First-principles data

the reaction Rh(hfac)(CO)2* → Rh(CF3C(O)CC(CF3)O)(CO)2* + H* on Rh(111) precovered with 5.7 CO per nm², 1.57 nm² cell, hfac: hexafluoroacetylacetonate | harmonic transition-state theory on optB88-vdW//rev-vdW-DF2 (remark: the same calculation in rev-vdW-DF2 missed its lab check on clean surfaces' barriers; the barrier may be too high, as the path starts above the reactants' lowest state; may be too fast, as any rise to the separated fragments isn't counted) | log10 of the forward rate constant in s⁻¹ (200 °C): -0.4 | log10 of the forward rate constant in s⁻¹ (300 °C): 2.1 | log10 of the forward rate constant in s⁻¹ (400 °C): 3.8 | log10 of the reaction probability per collision from the gas (300 °C, if the layer doesn't block it): 0.0